Computed values

tetragonal Ni4Sb2Y (P4_2/mnm), neutral antimony on the yttrium site (Sb(Y)), 28-atom supercell | r2SCAN | average outward movement of the atoms coordinating the defect site 0.013 Å | maximum host-atom displacement 0.041 Å
monoclinic CuMg3Sr (P2_1/m), neutral strontium vacancy (V(Sr)), 60-atom supercell | r2SCAN | average outward movement of the atoms coordinating the defect site -0.045 Å | maximum host-atom displacement 0.320 Å
cubic Nb3Rh (Fm-3m), neutral niobium on the rhodium site (Nb(Rh)), 32-atom supercell | r2SCAN | average outward movement of the atoms coordinating the defect site 0.023 Å | maximum host-atom displacement 0.023 Å
monoclinic BiBrMnS2 (C2/m), neutral manganese vacancy (V(Mn)) (next to 4 Br and 2 S), 30-atom supercell | r2SCAN (remark: not the ground state) | average outward movement of the atoms coordinating the defect site 0.069 Å | maximum host-atom displacement 0.174 Å
trigonal Fe8Hf2TaZr (P3m1), neutral iron on the hafnium site (Fe(Hf)) (next to 12 Fe, 3 Hf and 1 Zr), 36-atom supercell | r2SCAN | average outward movement of the atoms coordinating the defect site -0.032 Å | maximum host-atom displacement 0.107 Å
orthorhombic Si5Sn (Cmc2_1), neutral silicon vacancy (V(Si)) (site 3 of 5), 36-atom supercell | r2SCAN (remark: doubtful: a label or description may not fit the structure that was computed) | average outward movement of the atoms coordinating the defect site -0.583 Å | maximum host-atom displacement 2.103 Å
monoclinic Cd4HgS3Te2 (Cm), neutral tellurium vacancy (V(Te)) (site 1 of 2), 30-atom supercell | r2SCAN | average outward movement of the atoms coordinating the defect site -0.419 Å | maximum host-atom displacement 0.707 Å
tetragonal HgCr2O4 (mercury chromite) (I4_1/amd), neutral mercury vacancy (V(Hg)), 28-atom supercell | r2SCAN | average outward movement of the atoms coordinating the defect site 0.022 Å | maximum host-atom displacement 0.087 Å
cubic Cs2H6IrK (Fm-3m), neutral cesium vacancy (V(Cs)), 40-atom supercell | r2SCAN | average outward movement of the atoms coordinating the defect site 0.060 Å | maximum host-atom displacement 0.378 Å
CrRh4Ga3 (R-3m), neutral Ga-on-Rh antisite (8-fold site), 32-atom cell | r2SCAN | average outward movement of the atoms coordinating the defect site 0.025 Å | maximum host-atom displacement 0.155 Å
orthorhombic AlV7 (Cmmm), neutral aluminum vacancy (Vac(Al)), 32-atom supercell | r2SCAN (remark: doubtful: the result may have an error that comes from the set-up or the analysis) | average outward movement of the atoms coordinating the defect site -0.072 Å
Ba2YbBiO6 (R-3), neutral O vacancy, 30-atom cell | r2SCAN | average outward movement of the atoms coordinating the defect site 0.002 Å | maximum host-atom displacement 0.343 Å